Computed values

Crystal & System & Method & Remark & Result \\
\hline
wurtzite ZnO containing 41.7 at.% magnesium relative to total cations & zero stress, one Zn28Mg20O48 SQS supercell, coherent switching path through the planar layered-hexagonal structure & HSE06 on r2SCAN+rVV10 geometries & not checked against measurements & switching barrier 56.6 meV per formula unit \\
Ca-doped polar orthorhombic (Pca2_1) HfO2 with Ca on 3.12% of cation sites, compensating vacancies on 1.56% and uncompensated vacancies on 1.56% of the O sites & zero external stress, single Hf31CaO62 SQS cell, concerted ferroelectric switching by O migration across the cation layers via Pbcm & r2SCAN+rVV10 & not checked against measurements & switching barrier 163.0 meV per formula unit; energy of the reversed state relative to the start, with the dopants left in place 9.0 meV per formula unit; spontaneous polarization (half the charge switched along c) 66.5 μC/cm² \\
wurtzite GaN containing 41.7 at.% scandium relative to total cations & uniform switching path through layered-hexagonal, (0001) film, ε_biax = +3%, one quasirandom Ga28Sc20N48 cell & LDA & not checked against measurements & switching barrier 100.3 meV per formula unit; energy of the reversed state relative to the start, with the dopants left in place -1.5 meV per formula unit \\
wurtzite Al0.75Sc0.25N containing 8.33 at.% lanthanum relative to total cations & uniform switching path through layered-hexagonal, (0001) film, ε_biax = -2%, one quasirandom Al32Sc12La4N48 cell & r2SCAN+rVV10 & not checked against measurements & switching barrier 475.7 meV per formula unit; energy of the reversed state relative to the start, with the dopants left in place 20.6 meV per formula unit; spontaneous polarization (half the charge switched along c) 121.7 μC/cm² \\
Y–Sc co-doped polar o-phase Hf0.5Zr0.5O2 (Pca2_1) with Y on 6.25% and Sc on 6.25% of cation sites, compensated by vacancies on 3.12% of O sites & stress-free, one Hf14Zr14Y2Sc2O62 SQS, homogeneous ferroelectric reversal along the tetragonal-mediated path & r2SCAN+rVV10 & not checked against measurements; the polar phase is strongly distorted; probably an upper bound & switching barrier 25.5 meV per formula unit \\
polar orthorhombic (Pca21) ZrO2 & (001) film at 0% biaxial strain, uniform polarization reversal with the polar and spacer layers swapping roles & HSE06 on r2SCAN+rVV10 geometries & not checked against measurements & switching barrier 42.4 meV per formula unit \\
Be-doped wurtzite GaN with 12.5% cation substitution and compensating N vacancies on 4.17% of N sites & zero stress, one Ga42Be6N46 SQS supercell, coherent switching path through the planar layered-hexagonal structure & r2SCAN+rVV10 & not checked against measurements & switching barrier 448.3 meV per formula unit; energy of the reversed state relative to the start, with the dopants left in place 27.8 meV per formula unit; spontaneous polarization (half the charge switched along c) 129.2 μC/cm² \\
polar orthorhombic (Pca21) Hf0.5Zr0.5O2 with Ce on 18.8% of the cation sites & stress-free, one quasi-random Hf13Zr13Ce6O64 cell, lowest unconstrained path found for polarization reversal in 32 formula units & HSE06 on r2SCAN+rVV10 geometries & not checked against measurements & switching barrier 20.0 meV per formula unit \\
Ga/Nb co-substituted Pca2₁ ZrO2 (Ga on 6.25% of cation sites, Nb on 6.25% of cation sites) & fully relaxed, one Zr28Ga2Nb2O64 SQS, lowest unconstrained polarization switching pathway found for 32 f.u. & LDA & not checked against measurements & switching barrier 17.0 meV per formula unit \\
polar o-ZrO2 with 6.25% of the cations replaced by Y and 1.56% of the O sites left vacant as compensation & (001) film, -1% biaxial strain, Zr30Y2O63 SQS cell, homogeneous polarization switching via the tetragonal phase & HSE06 on r2SCAN+rVV10 geometries & not checked against measurements & switching barrier 30.7 meV per formula unit \\
wurtzite GaN containing 16.7 at.% yttrium relative to total cations & (0001) film, equibiaxial strain +3%, one SQS realization (Ga40Y8N48), lowest unconstrained path found for polarization switching in 48 f.u. & r2SCAN & not checked against measurements & switching barrier 72.5 meV per formula unit \\
In/Nb co-substituted Pca2₁ HfO2 (In on 3.12% of cation sites, Nb on 3.12% of cation sites) & σ = 0, one Hf30InNbO64 SQS supercell, coherent polarization reversal with polar/spacer layer exchange & r2SCAN+rVV10 & not checked against measurements & switching barrier 82.7 meV per formula unit; energy of the reversed state relative to the start, with the dopants left in place -0.1 meV per formula unit; spontaneous polarization (half the charge switched along c) 53.8 μC/cm² \\
wurtzite GaN containing 33.3 at.% scandium relative to total cations & (0001) film, equibiaxial strain -2%, one SQS realization (Ga32Sc16N48), lowest unconstrained path found for polarization switching in 48 f.u. & r2SCAN & not checked against measurements & switching barrier 87.2 meV per formula unit \\
polar orthorhombic Hf0.5Zr0.5O2 (space group 29) with a cation-site Ce fraction of 6.25% & Hf15Zr15Ce2O64 SQS (one configuration), (111) film strained biaxially by +1%, collective polarization reversal with role reversal of polar and spacer layers & PBEsol & not checked against measurements; another path to the same state is lower & switching barrier 76.3 meV per formula unit \\
Zn-Hf co-doped wurtzite GaN with 16.7% Zn and 16.7% Hf on the cation sites & fully relaxed, one Ga32Zn8Hf8N48 SQS, lowest unconstrained polarization switching pathway found for 48 f.u. & r2SCAN+rVV10 & not checked against measurements & switching barrier 87.3 meV per formula unit \\
wurtzite GaN containing 8.33 at.% lanthanum relative to total cations & (0001) film, equibiaxial strain +3%, one SQS realization (Ga44La4N48), lowest unconstrained path found for polarization switching in 48 f.u. & r2SCAN+rVV10 & not checked against measurements & switching barrier 77.0 meV per formula unit \\